DFT results

| formula | symmetry | case | theory | result |
|---|---|---|---|---|
| TiCu₃Si₂ | P4/nmm, no. 129 | - | r²SCAN | heat of formation -0.28 eV per atom |
| MgCd3Sb4 | Pc | - | r2SCAN+rVV10 | bulk modulus 48 GPa |
| MgCd₂ZnSb₄ | Pc, no. 7 | temperature: 600, bands: hse06, carriers: electrons, doping: 19 | perturbation theory (r2SCAN) | ε_inf specified in the AMSET settings 18.6 |
| CaMgMnTi₃O₈ | R3m, no. 160 | - | r²SCAN | bulk modulus 152 GPa |